Simulation summary

- MnHf<sub>2</sub> (I4/mmm, No. 139), on the lattice of Ta2Mn: PBEsol bulk modulus B 208 GPa
- Mn<sub>2</sub>CrMgB<sub>4</sub> (Pmmm, No. 47): SevenNet-0 (machine-learned potential) bulk modulus B 233 GPa
- PdY (Cmcm, No. 63), on the lattice of YCu: MACE-MPA-0 (machine-learned potential) bulk modulus B 94 GPa
- MgHf2Ni9 (P4/mmm): PET-OMat-S (machine-learned potential) bulk modulus B 161 GPa
- W<sub>4</sub>Hf<sub>5</sub> (P-3m1, No. 164): PET-OMat-S (machine-learned potential) bulk modulus B 145 GPa
- lead monoselenide (PbSe) (P6<sub>3</sub>mc, No. 186): r²SCAN+rVV10 bulk modulus B 24 GPa; vs measured: PbSe (Fm-3m): bulk modulus = 48.5 GPa
- AlAsS<sub>4</sub> (I-4, No. 82): r2SCAN bulk modulus B 23 GPa
- Re2IrNi3Ga2 (P-4m2): PBEsol bulk modulus B 259 GPa
- CoMn (Cmmm, No. 65): MEAM (force field) (remark: not the ground state) bulk modulus B 174 GPa
- LiPt<sub>5</sub> (P4/mmm, No. 123), on the lattice of Pt5Cu: r2SCAN bulk modulus B 132 GPa
- PbRhZrLi (F-43m, No. 216): HSE06 bulk modulus B 130 GPa
- AlGa<sub>3</sub>Se<sub>2</sub>S<sub>2</sub> (P3m1, No. 156): rev-vdW-DF2 bulk modulus B 32 GPa
- Ga2Al2PSb3 (C2), on the lattice of Ga2Al2AsSb3: MACE-MPA-0 (machine-learned potential) bulk modulus B 46 GPa
- IrSr<sub>2</sub> (I4/mcm, No. 140): PET-OMAD-S (machine-learned potential) bulk modulus B 44 GPa
- TiCu<sub>2</sub>BeTe<sub>4</sub> (I-4, No. 82): PET-MAD-S 1.6 (machine-learned potential) bulk modulus B 56 GPa
- C<sub>16</sub>H<sub>4</sub>F<sub>6</sub>P<sub>2</sub>O<sub>2</sub> (P-1, No. 2): rVV10 bulk modulus B 16 GPa
- ZrMgN<sub>2</sub> (I4<sub>1</sub>/amd, No. 141): BEEF-vdW bulk modulus B 184 GPa
- Ga<sub>2</sub>PbPt<sub>2</sub> (P6<sub>3</sub>/mmc, No. 194): PBEsol bulk modulus B 117 GPa
- Ga<sub>2</sub>Au<sub>2</sub>Pt<sub>3</sub> (R-3m, No. 166): PET-OMat-S (machine-learned potential) bulk modulus B 143 GPa
- HfAg<sub>2</sub>Ba<sub>2</sub>S<sub>5</sub> (C2/m, No. 12): r2SCAN bulk modulus B 61 GPa
- TlRhTaLi (F-43m, No. 216): r2SCAN bulk modulus B 155 GPa
- CuGeSbSe (R3m, No. 160): MACE-MPA-0 (machine-learned potential) bulk modulus B 49 GPa
- Cu<sub>4</sub>La<sub>3</sub>Ge<sub>4</sub> (I-43m, No. 217): SevenNet-l3i5 (machine-learned potential) bulk modulus B 74 GPa
- AlPt<sub>2</sub>Pd (P4/mmm, No. 123): EAM (force field) bulk modulus B 229 GPa